Calculated properties

Formula & System & Theory & Ground-state partial charge on Ru from Bader analysis [e] & Final-state Bader charge of Ru, including the core-hole charge [e] \\
\hline
Ru(0001)-(2×2) with 0.25 ML of O in hcp sites & surface Ru atom (bonded to 9 Ru, and to O of the adsorbate; 1.2 Å below the adsorbate-free surface's top heavy atom) beside intact adsorbed tBuCOOH, surface coverage 0.99 nm⁻² & r²SCAN on r²SCAN+rVV10 geometries & 0.19 & -0.12 \\